When the point defect Zr_Mn in tetragonal MnGaGe (P4/nmm) (25% Zr) is calculated with PBEsol+DMFT, the largest long-lived d-shell local moment in the paramagnetic state is 3.056 μB and the largest instantaneous d-shell magnetic moment is 3.330 μB.